Q: What does r2SCAN+U+rVV10 give for CrBr₂F₂ (Cmmm, #65)?
A: The electrons per atom (filled shells, Cr 3d) is 4.0, the band centre from the valence band top (filled shells, Cr 3d) is -3.40 eV, the electrons per atom (filled shells, Br 4p) is 5.1, the band centre from the valence band top (filled shells, Br 4p) is -2.42 eV, the electrons per atom (filled shells, F 2p) is 5.6 and the band centre from the valence band top (filled shells, F 2p) is -5.69 eV.

Task: estimate the r2SCAN+rVV10 result for RbCdGeP2 (P-1).
Answer: electrons per atom (filled shells, Rb 4p) 6.0, band centre from the valence band top (filled shells, Rb 4p) -11.46 eV, electrons per atom (filled shells, Cd 4d) 10, band centre from the valence band top (filled shells, Cd 4d) -8.54 eV, electrons per atom (filled shells, Ge 4s) 1.3 and band centre from the valence band top (filled shells, Ge 4s) -9.14 eV

Task: estimate the r2SCAN+rVV10 result for C₃₀H₁₀Eu₄O₂₆ (P1̄, #2).
Answer: electrons per atom (filled shells, C 2p) 2.4, band centre from the valence band top (filled shells, C 2p) -5.06 eV, electrons per atom (filled shells, O 2p) 4.7 and band centre from the valence band top (filled shells, O 2p) -3.27 eV

Q: What does r²SCAN give for V₆MnFe (P4/mmm, #123)?
A: The electrons per atom (filled shells, V 3d) is 4.0, the band centre from the Fermi level (filled shells, V 3d) is -1.52 eV, the electrons per atom (filled shells, Mn 3d) is 5.9, the band centre from the Fermi level (filled shells, Mn 3d) is -1.98 eV, the electrons per atom (filled shells, Fe 3d) is 6.8 and the band centre from the Fermi level (filled shells, Fe 3d) is -2.36 eV.

Task: estimate the r²SCAN result for Ra₂RhNbO₆ (Fm3̄m, #225).
Answer: electrons per atom (filled shells, Rh 4d) 7.3, band centre from the valence band top (filled shells, Rh 4d) -2.45 eV, electrons per atom (filled shells, Nb 4d) 2.7, band centre from the valence band top (filled shells, Nb 4d) -4.43 eV, electrons per atom (filled shells, O 2p) 5.1 and band centre from the valence band top (filled shells, O 2p) -3.17 eV

Task: estimate the r²SCAN result for EuCdPb (P6₃mc, #186).
Answer: electrons per atom (filled shells, Pb 6s) 1.6, band centre from the Fermi level (filled shells, Pb 6s) -9.08 eV, electrons per atom (filled shells, Pb 6p) 3.3 and band centre from the Fermi level (filled shells, Pb 6p) -2.23 eV

Task: estimate the r2SCAN+U+rVV10 result for NiS₂O₆F₂ (P3̄, #147).
Answer: electrons per atom (filled shells, F 2p) 5.4 and band centre from the valence band top (filled shells, F 2p) -5.07 eV

Q: What does r2SCAN+rVV10 give for CsRbCdI4 (P21/m)?
A: The electrons per atom (filled shells, I 5p) is 5.6 and the band centre from the valence band top (filled shells, I 5p) is -1.14 eV.

Task: estimate the r²SCAN result for Y₅IrPd₂ (Pbam, #55).
Answer: electrons per atom (filled shells, Y 4d) 2.0, band centre from the Fermi level (filled shells, Y 4d) -2.17 eV, electrons per atom (filled shells, Ir 5d) 8.1, band centre from the Fermi level (filled shells, Ir 5d) -3.11 eV, electrons per atom (filled shells, Pd 4d) 9.3 and band centre from the Fermi level (filled shells, Pd 4d) -3.43 eV

Q: What does r2SCAN+U give for CaLaMo₂O₈ (I4̄, #82)?
A: The electrons per atom (filled shells, O 2p) is 4.8 and the band centre from the valence band top (filled shells, O 2p) is -4.60 eV.

Task: estimate the r²SCAN result for ZnC₄O₄·2H₂O (C2/c, #15).
Answer: electrons per atom (filled shells, Zn 3d) 10, band centre from the valence band top (filled shells, Zn 3d) -3.58 eV, electrons per atom (filled shells, H 1s) 0.4, band centre from the valence band top (filled shells, H 1s) -6.98 eV, electrons per atom (filled shells, C 2p) 2.3 and band centre from the valence band top (filled shells, C 2p) -4.58 eV

Task: estimate the r²SCAN result for SrZnSi (C2/m, #12).
Answer: electrons per atom (filled shells, Zn 3d) 10, band centre from the Fermi level (filled shells, Zn 3d) -7.81 eV, electrons per atom (filled shells, Si 3p) 3.8 and band centre from the Fermi level (filled shells, Si 3p) -2.92 eV

Task: estimate the r2SCAN+rVV10 result for C9H6F3NOS (P21).
Answer: electrons per atom (filled shells, N 2p) 3.5, band centre from the valence band top (filled shells, N 2p) -3.94 eV, electrons per atom (filled shells, S 3p) 3.8, band centre from the valence band top (filled shells, S 3p) -3.29 eV, electrons per atom (filled shells, F 2p) 5.2 and band centre from the valence band top (filled shells, F 2p) -6.07 eV

Q: What does r²SCAN give for RbLi₄Ag₃Cl₁₂ (Im3̄, #204)?
A: The electrons per atom (filled shells, Rb 4p) is 6.0, the band centre from the Fermi level (filled shells, Rb 4p) is -9.13 eV, the electrons per atom (filled shells, Ag 4d) is 9.4, the band centre from the Fermi level (filled shells, Ag 4d) is -3.79 eV, the electrons per atom (filled shells, Cl 3p) is 5.5 and the band centre from the Fermi level (filled shells, Cl 3p) is -2.29 eV.

Q: What does r²SCAN give for Ba₂Au₃InGa₄ (P4̄m2, #115)?
A: The electrons per atom (filled shells, In 5p) is 2.2, the band centre from the Fermi level (filled shells, In 5p) is -3.36 eV, the electrons per atom (filled shells, Ga 4s) is 1.4, the band centre from the Fermi level (filled shells, Ga 4s) is -6.04 eV, the electrons per atom (filled shells, Ga 4p) is 2.4 and the band centre from the Fermi level (filled shells, Ga 4p) is -2.74 eV.

Task: estimate the r²SCAN result for LaPtAuSn2 (P21/m).
Answer: electrons per atom (filled shells, La 5d) 2.1, band centre from the Fermi level (filled shells, La 5d) -2.37 eV, electrons per atom (filled shells, La 4f) 0.2, band centre from the Fermi level (filled shells, La 4f) -1.66 eV, electrons per atom (filled shells, Pt 5d) 9.0 and band centre from the Fermi level (filled shells, Pt 5d) -3.82 eV